Simulation summary

1. Zr5TiO2 (space group C2): r2SCAN meta-GGA mass density 6.45 g/cm3, decomposition energy ΔE$_d$ (compound minus competing phases) 45 meV per atom, E$_{coh}$ 6.34 eV/atom, electronic DOS g(E$_F$) 0.73 per eV per atom